r2SCAN+rVV10 predicts that NNa5O4W(110) surface [No. 36] has an ionization energy of 3.86 eV. r2SCAN meta-GGA predicts that Gd2O2Se(01-11) surface [No. 164] has an ionization energy of 4.86 eV. r2SCAN meta-GGA predicts that CrHgO6Te(11-2) surface [No. 15] has an ionization energy of 6.54 eV. r2SCAN meta-GGA gives the (010) surface of ZrNbO4 [C2/m] an ionization energy of 3.75 eV. r2SCAN meta-GGA predicts that Al4O8Sn(20-1) surface [No. 12] has an ionization energy of 8.25 eV. r2SCAN+U gives CrO7RbV2(100) surface [No. 13] an ionization energy of 3.96 eV. r2SCAN meta-GGA gives HgK2Se4Sn(100) surface [No. 121] an ionization energy of 5.85 eV. r2SCAN+rVV10 gives Se2Te(0001) surface [No. 164] an ionization energy of 5.69 eV.